Calculated properties

## single Mn adatom on low-cristobalite SiO2(101) with 4.9 F per nm², no reaction with the surface
PBEsol results
remark: the same calculation in r2SCAN+rVV10 missed its lab check
energy released on adsorbing a free atom from vacuum (positive if exothermic): 0.06 eV

## isolated Mg atom on a single MoSe2 layer, no reaction with the surface
HSE06+D3(BJ)//r2SCAN+rVV10 results
remark: the same calculation in r2SCAN+rVV10 missed its lab check
energy released on adsorbing a free atom from vacuum (positive if exothermic): 0.50 eV

## a single W adatom on hydroxylated monoclinic HfO2(-111), with 2.3 terminal OH and 2.3 bridging OH per nm², unreacted with the surface
HSE06+D3(BJ)//r2SCAN+rVV10 results
remark: the same calculation in r2SCAN+rVV10 missed its lab check; rests on an intact structure that is metastable against reacting with the surface
energy released on adsorbing a free atom from vacuum (positive if exothermic): 2.33 eV